According to ωB97M-V//ωB97X-D3(BJ), the gas-phase ion-pair formation e⁻ + RhCp(CO)(NCMe) → RhCp(CO)⁻ + MeCN⁺ + e⁻ (NCMe: acetonitrile) (remark: not checked against measurements) has a thermodynamic threshold (T = 0 K) of 11.67 eV.

According to RPBE//rev-vdW-DF2, AlH(CH3) on the Al-terminated (100) surface of RuAl precovered with 16.7 O/nm² (1.07 nm² cell) (remark: the same calculation in rev-vdW-DF2 missed its lab check on clean surfaces; the surface itself rearranges; the layer rearranges into a lower form than its reference; an adsorbed state may be short-lived) has a reaction energy for formation from Al(s) and CH4(g) of -1.91 eV.

At the PBEsol + Boltzmann transport with a constant mean free path level, orthorhombic LaNi5P3 (Cmcm, no. 63) (r2SCAN structure, axes a < c < b) (remark: the same calculation in r2SCAN missed its lab check) shows an ordinary RH (B ∥ a, B → 0, 295 K) of 1.64 ×10⁻¹⁰ m³/C, an ordinary RH (B ∥ b, B → 0, 295 K) of 0.191 ×10⁻¹⁰ m³/C, a low-field ordinary Hall coefficient RH at 295 K for B ∥ c of 3.15 ×10⁻¹⁰ m³/C and a directional mean of the ordinary Hall coefficient for ωcτ ≪ 1 at 295 K (RH < 0 for electrons) of 1.66 ×10⁻¹⁰ m³/C.

At the optB88-vdW//rev-vdW-DF2 level, the splitting of CH3NH* into CH3* and NH* on the tetragonal MoSi2(112) surface with silicon as the outermost layer (remark: the same calculation in rev-vdW-DF2 missed its lab check) shows a transition-state energy relative to the adsorbed reactant of 2.21 eV.

According to r²SCAN with semicore states, the 28 Zn atoms in amorphous In-Ga-Zn-O (In:Ga:Zn = 2:1:2) (defect-free, quenched sample 4) (remark: such values missed their lab check; a learned potential made the glass) has a mean abs(C_Q) of Zn-67 over all sites of 22.3 MHz, a mean absolute ⁶⁷Zn quadrupolar coupling constant C_Q over the 22 sites coordinated by 4 O atoms of 22.6 MHz and a mean absolute ⁶⁷Zn quadrupolar coupling constant C_Q over the 5 sites coordinated by 5 O atoms of 20.1 MHz.

According to r²SCAN with HSE06 band edges, Cr_{Zr} in rhombohedral PZT 50/50 (Pb2ZrTiO6) (R3m, no. 160) (remark: a further charge may be stable; this method missed its lab check) has a most positive stable charge state of 2 e and a lowest thermodynamically stable charge state of -1 e.

At the rev-vdW-DF2 on r²SCAN+rVV10 geometries level, one V atom on free-standing monolayer InSe with one Se vacancy in the upper face (remark: the same calculation in r2SCAN+rVV10 missed its lab check) shows an E_ads at the most favorable site, referenced to the isolated atom, positive for binding of 4.10 eV, an energy at the penetration transition state, referenced to the free atom of -2.55 eV, a lowest-energy-site energy with respect to an adatom on the pristine monolayer of -2.23 eV and an ETS for penetration vs. adatom on the pristine sheet of -0.69 eV.

According to r²SCAN, the Σ3 (110)/(114)[1-10] asymmetric tilt grain boundary in bcc Ta (remark: not checked against measurements; may depend on the cell's size) has a reversible work of separation into plain, relaxed crystal faces of 4.39 J/m².

At the HSE06 level, Nb on S's site in free-standing monolayer 2H-WS2 (remark: such sites, shapes and spins missed their lab check) shows a total spin magnetization for charge state +1 of 0.0 μB, a nearest-neighbor distance of the Nb atom (to W) in the +1 charge state of 2.57 Å, a Bader charge of Nb for the defect in charge state +1 of 1.00 e, a total spin magnetization for charge state 0 of 1 μB, a nearest-neighbor distance of the Nb atom (to W) in the 0 charge state of 2.64 Å and a Bader charge of Nb for the defect in charge state 0 of 0.92 e.

At the HSE06 on r²SCAN geometries level, a Zn atom (bonded to 4 O at 1.98 to 2.00 Å) in amorphous In-Ga-Zn-O (In:Ga:Zn = 1:1:4) (defect-free, quenched sample 1) (remark: such values missed their lab check; a learned potential made the glass; the sign means little, as η is near 1) shows an electric quadrupole interaction constant C_Q(⁶⁷Zn) of -15.1 MHz.

At the PBEsol on HSE06 geometries level, v_{O} in rutile germanium dioxide (charge +1, spin 1/2, about C2v symmetry, nucleus: Ge with 6 O at 1.87 to 1.91 Å, 3.42 Å from the atom with the most spin, mean of 4 alike) (remark: this charge is never the stable one; the isotropic part lacks core polarization) shows an isotropic ⁷³Ge hyperfine constant of -14.8 MHz and a ⁷³Ge anisotropic hf coupling A_aniso (A∥ = A_iso + 2A_aniso) of -0.25 MHz.

At the r²SCAN level, Ge_{Ir} in fcc iridium (remark: the same calculation in PBEsol missed its lab check) shows an isotropic elastic dipole (positive for lattice expansion) of 0.6 eV.

According to one-shot HSE06 on r²SCAN+rVV10 orbitals and geometries, a free-standing (101) slab of tetragonal (P42/nmc) HfO2 with 3 cation layers (indexed on a 3.6 × 3.6 × 5.2 Å cell, bare) (remark: not checked against measurements) has a surface energy (mean of both faces) of 1.19 J/m², a ΔE vs. bulk monoclinic (P21/c) of 710.1 meV per cation and a polymorph energy of the bulk from which the slab was cut, measured from the monoclinic (P21/c) bulk of 155.5 meV per cation.

At the r²SCAN level, a free-standing 1.88 nm thick (110) film of Nb (Im-3m) (8 atomic layers) (remark: this method missed its lab check on elements' work functions) shows a Φ of 4.58 eV.

According to ωB97M-V//ωB97X-D3(BJ), the gas-phase dissociation CuCp(NH3)⁺ → Cu(NH3) + Cp⁺ (remark: not checked against measurements) has a dissociation energy at 0 K of 4.86 eV.

According to PBEsol, hexagonal ruthenium (Ru) (P63/mmc, no. 194) (in shear on (10-10) along [-12-10], other stresses relaxed) has a τ_true at shear strain γ = 1.4% of 2.92 GPa, a τ_true at shear strain γ = 3.5% of 7.27 GPa, a τ_true at shear strain γ = 7% of 14.1 GPa and a τ_true at shear strain γ = 10.5% of 19.6 GPa.

At the LAK on r²SCAN geometries level, an O atom (bonded to 2 In, 1 Ga and 1 Zn; 2.91 Å from the defect) at interstitial H (charge -1; as H on metal; nearest metals In at 1.8 Å, Zn at 2.0 Å, In at 2.8 Å, In at 2.9 Å and Ga at 2.9 Å) in amorphous In-Ga-Zn-O (In:Ga:Zn = 2:1:1) (remark: such values missed their lab check; a learned potential made the glass; usually not the lowest form at this charge) shows a ¹⁷O quadrupolar coupling constant C_Q of 2.57 MHz.

At the HSE06-D3//r²SCAN+rVV10 level, Sn(NMe2)4 adsorbed on bare monoclinic ZrO2(-111) (coverage 0.75 per nm², intact) (remark: not checked against measurements) shows a ΔE_ads (negative means binding) of -3.43 eV.

At the optB88-vdW//r²SCAN+rVV10 level, the reaction Mo(PhEt)2 → C16H19Mo* + H* (by C-H scission; Mo(PhEt)2 = bis(ethylbenzene)molybdenum) at a full inhibitor layer of (dimethylamino)trimethylsilane (bound by SiMe3(NMe2) → SiC5H14N* + ½ H2; 2.0 per nm²) on clean W(110) (1.48 nm² cell) (remark: not checked against measurements; a structure isn't fully relaxed; an unconfirmed saddle; other bonds change too; the inhibitors move aside, over an unknown barrier) shows a transition-state energy referenced to the reactants at infinite separation of 1.19 eV and a change in transition-state energy on inhibition, inhibited minus uninhibited, most favourable site on each surface of 4.07 eV.

According to ωB97M-V//PBE0-D3(BJ), the gas-phase reaction Al(OEt)3 + H2S → Al(OEt)2(SH) + EtOH (remark: not checked against measurements) has an enthalpy of reaction at 298 K of 24.0 kJ/mol, a ΔG_rxn at 298 K and 1 bar of 15 kJ/mol, a ΔG_rxn at 500 K and 1 bar of 7 kJ/mol and a ΔG_rxn at 700 K and 1 bar of -2 kJ/mol.

According to DD-PBE0 on r²SCAN geometries, an extra gallium atom in H-free silicon oxycarbide glass containing 9% C (Fermi level at mid-gap) (remark: not checked against measurements; the glass is a bond-switching model) has a ground-state charge state of 1 e.

According to ωB97M-V/SMD//B3LYP-D4, Sn–O bond rupture upon HF2⁻ attack on the Sn-silicate model compound Sn(OH)3-OSi(OH)3 in aqueous media (3 further explicit waters, etchant at 1 mol/L, a path on which the metal first binds the new group) (remark: this method missed its lab check; the change with temperature is unreliable; the metal has fewer neighbors than in many solids, so may react far more easily than its film; the metal may hold too few waters; ωB97M-V's barriers on metals are below measured ones; forms with a further bridge, which can be much lower, were left out) has a Gibbs free energy of activation ΔG‡ at 80 °C for the greatest climb from the reactants or any previously reached minimum of 53.0 kJ/mol and a log10 of the reaction rate per bond in 1/s from the Eyring equation at 80 °C with 1 M etchant of 5.0.

According to HISS, O-site vacancy in 1:5 In:Zn amorphous oxide (cation atomic ratio) (mean over samples, Fermi level at the conduction band minimum, against ½O2) (remark: a learned potential made the glass; not checked against measurements) has a ΔEf of the most stable configuration among the sites, q = +2 of 2.72 eV and a ΔEf of the most stable configuration among the sites, q = 0 of 2.83 eV.

According to rev-vdW-DF2, CH3CH(CH3)NCHCHNC(CH2)CH3 adsorbed on Al/Co-terminated CoAl(110) has a ΔZPE of adsorption of -0.02 eV, a Bader charge on the adsorbate (net) of -1.80 e, a work function change upon adsorption at one adsorbate per 1.6 nm² of -0.80 eV and a highest harmonic vibrational frequency of the adsorbate of 3028 1/cm.